{"formula": "scandium orthotantalate", "sg": "P21/c", "xc": "r²SCAN", "hole conductivity effective mass (directional harmonic mean) [mₑ]": 2.523}
{"formula": "Ca3SeSiC2", "sg": "Cmmm", "xc": "HISS", "hole conductivity effective mass (directional harmonic mean) [mₑ]": 0.784, "highest Gamma-point phonon wavenumber of the calculated cell [cm-1]": 1176}
{"formula": "Mg2RaS2O", "sg": "Immm", "xc": "r²SCAN", "hole conductivity effective mass (directional harmonic mean) [mₑ]": 0.611}
{"formula": "Ga2Al2Sb3As", "sg": "P3m1", "xc": "SCAN+rVV10", "remark": "doubtful: the cell isn't fully relaxed", "hole conductivity effective mass (directional harmonic mean) [mₑ]": 0.094}